When the gas-phase dissociative electron attachment e⁻ + SeH(SiMe3) → SeH + SiMe3⁻ is calculated with r2SCAN-D4//ωB97X-D3(BJ) (remark: not checked against measurements), the thermochemical threshold energy at 0 K is 2.73 eV. When the reaction Si-OH + HF → Si-F + H2O of one molecule with one Si-OH bond in amorphous SiO2 with one OH group per six Si atoms (Si36O75H6 model) (for the bond with the lowest-lying transition state identified) is calculated with r2SCAN on r2SCAN+rVV10 geometries (remark: barely checked against measurements; the glass is a bond-switching model; probably about 0.2 eV too low, to judge by coupled cluster on molecules), the activation barrier (from the molecule's lowest state beside the bond) is 0.93 eV. When the first transition state in the aqueous cleavage of the Si-O bond of Si(OSi(OH)3)2F-OSi(OH)3 (a cluster model of SiO2) by HF with H3O⁺ (3 further explicit waters, etchant at 1 mol/L, its parts already together, associative path; at this point: Si-F forms and H transfer) is calculated with ωB97M-V/SMD//B3LYP-D4, the Si-O Wiberg bond order (bond to the leaving group) is 0.72, the intrinsic atomic orbital charge on the central Si is 2.00 e, the intrinsic atomic orbital charge on the leaving O is -1.01 e and the Si-F Wiberg bond order (forming bond) is 0.21. We ran HSE06 on oxygen vacancy (V_O) close to the interface between amorphous Al2O3 and amorphous SiO2 (at a depth of 4.4 Å in amorphous Al2O3 from interface 1, 3-fold coordinated by Al) (remark: one site in one model; this method missed its lab check) and found that its isotropic Al-27 hyperfine coupling of the atom with the most spin (charge state +1) is 575.7 MHz. We ran r2SCAN+rVV10 on a surface W atom (bonded to 10 W, and to Mo of the adsorbate; level with the adsorbate-free surface's top heavy atom; one of 2 alike) beside reacted MoCl5 (split into Cl2Mo (on W) and 3 × Cl (on W)) on W(110) (clean surface) (surface coverage 0.88 nm⁻²) (remark: other products may be lower) and found that its shortest bond length W-W is 2.69 Å, its longest bond length W-W is 3.17 Å and its bond length W-Mo (to the adsorbate) is 2.50 Å. We ran HSE06 (partly with r2SCAN force constants) + T-matrix and Boltzmann transport on substitutional calcium on the magnesium site (CaMg) in rocksalt MgO (defect conc. 1E20/cm³, charge 0) (remark: the same calculation in r2SCAN missed its lab check) and found that its mean phonon-defect scattering rate (2 THz) is 0.10 ns⁻¹, its mean phonon-defect scattering rate (3 THz) is 0.46 ns⁻¹, its mean phonon-defect scattering rate (4 THz) is 1.6 ns⁻¹, its mean phonon-defect scattering rate (6 THz) is 16 ns⁻¹, its mean phonon-defect scattering rate (8 THz) is 69 ns⁻¹ and its mean phonon-defect scattering rate (12 THz) is 130 ns⁻¹. When an O atom (bonded to 2 In and 2 Ga; 3.77 Å from the defect) at an O vacancy holding one H (charge +1; as H on metal; the missing O was bonded to 4 In; nearest metals In at 2.1 Å, In at 2.2 Å, In at 2.3 Å, Ga at 3.3 Å and In at 3.6 Å) in amorphous In-Ga oxide (In:Ga = 1:2) is calculated with r2SCAN (remark: such values missed their lab check; a learned potential made the glass), the quadrupole coupling C_Q of ¹⁷O is 2.95 MHz and the field-gradient asymmetry η is 0.31. We ran scalar-relativistic r2SCAN on an isolated neutral Ni–Ga atom pair (lab energies for Ni on stationary Ga, classical scattering off the repulsive wall of the lowest electronic state found) (remark: not checked against measurements) and found that its nuclear stopping cross section (at 184 eV) is 322 eV Å², its nuclear stopping cross section (at 553 eV) is 611 eV Å², its nuclear stopping cross section (at 1842 eV) is 1080 eV Å² and its nuclear stopping cross section (at 5525 eV) is 1650 eV Å². When Cl solute atom in the Σ7 (321)/[-111] symmetric tilt GB in face-centred cubic Ir (solute on the roomiest Ir site, 0.83 nm² of boundary per solute atom) is calculated with r2SCAN (remark: this method missed its lab check), the segregation energy from a substitutional site in bulk Ir (negative if bound) is -2.24 eV. We ran HSE06 on r2SCAN geometries on an O atom (bonded to 3 Ga; 3.07 Å from the defect) at an O vacancy (charge 0; the missing O was bonded to 2 Ga and 2 Zn; nearest metals Zn at 1.6 Å, Ga at 1.6 Å, Zn at 2.2 Å, Ga at 2.3 Å and Ga at 3.2 Å) in amorphous GaZnO_x (Ga/Zn = 5/1) (remark: such values missed their lab check; a learned potential made the glass) and found that its quadrupole coupling C_Q of ¹⁷O is 5.94 MHz. We ran B2GP-PLYP-D3(BJ)//ωB97X-D3(BJ) on the gas-phase dissociation Mg(NH2)(OtBu) → Mg(NH2) + OtBu (remark: not checked against measurements) and found that its bond dissociation energy at 0 K is 4.23 eV. When the reaction O-SiPh(OMe)2* + H2O → O-SiPh(OH)(OMe)* + MeOH (co-reactant's ligand exchange; following O-H* + SiPh(OMe)3 → O-SiPh(OMe)2* + MeOH; the grafted Si is bonded to one O of the surface) on amorphous SiO2 with 4.1 OH/nm² (periodic surface cell, 1.45 nm²) is calculated with RPBE//r2SCAN+rVV10 (remark: not checked against measurements; one patch of a glass that a learned potential made), the adsorption energy before reaction (negative if bound) is -0.11 eV, the reaction energy (from the separated reactants to the separated products) is 0.17 eV, the reaction energy (from the separated reactants to the separated products, at the best site found) is -0.06 eV, the reaction energy (from the separated reactants to the adsorbed products, before desorption) is 0.32 eV and the desorption energy of the gaseous product is -0.15 eV. When the reaction Si-N + NH3 → Si-NH2 + H-N of one molecule with one Si-N bond in amorphous Si3N4 network (for cleavage of one 1.65 Å bond chosen for its low transition- and final-state energies, with attack on Si bound to 4 N and the leaving N bridging 3 Si at 118° and 132° to the cleaved bond) is calculated with r2SCAN+rVV10 (remark: a learned potential made the glass; the attacked bond doesn't fully break), the zero-point correction to the transition-state energy (relative to the free gas and the empty glass) is 0.00 eV and the zero-point correction to the reaction energy (from the free gas and the empty glass) is 0.16 eV. We ran harmonic transition-state theory on optB88-vdW//rev-vdW-DF2 on the elementary step CH3OH* + * → CH2OH* + H* on Rh(211) (remark: the same calculation in rev-vdW-DF2 missed its lab check on barriers) and found that its log10 of the forward rate constant in s⁻¹ (200 °C) is 7.1, its log10 of the forward rate constant in s⁻¹ (300 °C) is 7.9, its log10 of the forward rate constant in s⁻¹ (400 °C) is 8.5, its log10 of the backward rate constant in s⁻¹ (300 °C, per site at unit coverages) is 5.3 and its log10 of the reaction probability per collision from the gas (300 °C) is -0.9. When dissociative electron attachment to gas-phase WH2Cl2 yielding WH2Cl⁻ + Cl is calculated with ωB97M-V//ωB97X-D3(BJ) (remark: not checked against measurements), the thermochemical threshold energy at 0 K is 2.94 eV. When the etch step H2O2(g) → H2O (near the surface, with no covalent bond to it) + O (on a further Si and a further H), with the surface's Si-H parted (the first reaction of H2O2 near the Si-Si back bond of (*Si)Si(OH)3; once the site has reacted with 2 H2O) on Si(111) with a monolayer of H (one on each outermost Si atom) (supercell cross-section 1.15 nm²) is calculated with HSE06-D3(BJ)//r2SCAN+rVV10 (remark: not checked against measurements), the adsorption energy before reaction (negative if bound) is -0.57 eV and the reaction energy (from the separated reactants to the product) is -4.84 eV. We ran optB88-vdW//rev-vdW-DF2 on NH3_ad → NH2_ad + H_ad on RhSi(011) (MnP-type, Si-terminated, axes b < a < c) (remark: not checked against measurements) and found that its reaction energy (each species adsorbed separately) is -0.13 eV. We ran r2SCAN+rVV10 on a Ge dangling bond back-bonded to three Ge atoms near the SiO2/Ge(001) interface (1.1 Å into the Ge from interface 2, total charge 0, reaction: Ge• + H2 → Ge-H + H) (remark: one path at one site in one model; a doubtful saddle; no saddle lies above both ends; not checked against measurements) and found that its energy of the transition state relative to the neutral dangling bond alone and H2 in the gas is 1.39 eV. When the gas-phase dissociative ionization e⁻ + InMe2(nBu) → InMe(nBu) + CH3⁺ + 2 e⁻ is calculated with r2SCAN-D4//ωB97X-D3(BJ) (remark: not checked against measurements), the thermochemical threshold energy at 0 K is 12.57 eV. When the gas-phase reaction GaCl2(Me-amd) → GaCl(Me-amd) + Cl (Me-amd: N,N'-dimethylacetamidinato) is calculated with ωB97M(2)//PBE0-D3(BJ) (remark: not checked against measurements), the bond dissociation enthalpy at 298 K is 440.6 kJ/mol. We ran optB88-vdW//rev-vdW-DF2 on the reaction Si2H6* + Cl* → SiH3SiH2* + HCl* on Ru/Si-terminated CsCl-type RuSi(110) (remark: not checked against measurements; an adsorbate has partly split; a bond is so stretched that an adsorbate may be little more than its pieces) and found that its reaction energy (each species adsorbed separately) is 0.82 eV. We ran r2SCAN on a free-standing 1.21 nm diameter [100] nanowire of CoSi (P213) (48 atoms per repeat, as Co24Si24, 300 K, current along the wire) (remark: not checked against measurements; magnetic here, unlike the bulk, perhaps spuriously; functionals differ widely on its moments; the k-mesh may miscount a channel) and found that its ballistic conductance is 1.66 G₀, its ballistic conductance per cross-sectional area is 0.112 ×10¹⁵ S/m², its ratio to the bulk's ballistic conductance per area is 1.70, its ratio to the bulk's conductivity (at the same constant relaxation time) is 0.856 and its share of the ballistic conductance in the majority spin channel is 41 %. When Si substituting for Mo at the coincidence interface of tetragonal MoSi2(110) with Ru(0001) (interfacial area of 1.24 nm² per antisite, 7:19 surface-cell matching, rotated 4.2°, strains of 1.6% and 1.3% applied to Ru) is calculated with r2SCAN (remark: this method missed its lab check; an idealized interface, with no sites tried inside the Ru; a lower structure may exist; a lower, rearranged form isn't counted; the conductor would break within itself first), the Rice-Wang change in the work of separation per antisite atom (negative if embrittling) (antisite atom on the MoSi2 fracture surface) is -0.88 eV and the change in the work of separation per area (antisite atom on the MoSi2 fracture surface) is -0.11 J/m². When the electron-induced dipolar dissociation of gaseous SiH2(NCO) into SiH2⁺ and NCO⁻ is calculated with ωB97M-V//ωB97X-D3(BJ) (remark: not checked against measurements), the thermochemical threshold energy at 0 K is 9.43 eV.